## α-cristobalite SiO2(101) with 4.9 single silanols per nm², band of the antisymmetric Si-O stretch of O bonded to La and two Si (mixed with the Si-O stretch of O bonded to La and Si; one mode per cell) at the reacting site before the step La-O-H* + Hf(NMe2)4 → La-O-Hf(NMe2)3* + HNMe2 (earlier: LaCp3 binds at O-H and loses Cp as CpH, then H2O replaces the grafted group's Cp with OH, releasing CpH (twice)), 1.6 nm² cell
r2SCAN+rVV10 results
remark: not checked against measurements; other bonds also changed, which the equation doesn't show
infrared intensity I⊥ (per cell, field perpendicular to the surface plane): 330 km/mol

## β-Si3N4(10-10) surface terminated with 4.5 NH2 and 4.5 NH per nm², band of the symmetric N-H stretch of hydrogen-bonded NH2 bonded to Si (6 modes per cell) at the reacting site before the step N-H* + HfCl4 → N-HfCl3* + HCl, 1.3 nm² cell
r2SCAN+rVV10 results
remark: not checked against measurements
infrared intensity I⊥ (per cell, field perpendicular to the surface plane): 15 km/mol

## Si(100)-(2×1)-H phase with all dimers doubly occupied as H–Si–Si–H, band of the bend of CH bonded to two C and Hf (mixed with the rock of CH3 bonded to N; the 3rd highest in wavenumber of 6 such; 2 modes per cell) at the reacting site after the step Si-H* + HfCp(NMe2)3 → Si-Hf(C5H5)(NMe2)2* + HNMe2, 1.2 nm² cell
rev-vdW-DF2 results
remark: not checked against measurements; the product may have lower forms
infrared intensity I⊥ (per cell, field perpendicular to the surface plane): 0.7 km/mol